{"formula": "Hf3CN2", "sg": "P2/m, no. 10", "case": "biaxial ε∥ = +1%, (100) plane", "xc": "r2SCAN", "volume [Å³ per atom]": 12.0}
{"formula": "BiGaO3", "sg": "R-3c, no. 167", "xc": "PBE", "volume [Å³ per atom]": 12.1}